First-principles data

| Crystal | Method | Closest Si(ads)–Nb(surf) contact [Å] | Shortest bond between an Si atom of the adsorbate and an Si atom of the surface [Å] | Adsorbate F–Si bond length [Å] | Adsorbate Si–Cl bond length [Å] |
|---|---|---|---|---|---|
| SiClF surface species on a NbSi2(10-12) slab with silicon termination | rev-vdW-DF2 | 2.51 | 2.61 | 1.61 | 2.07 |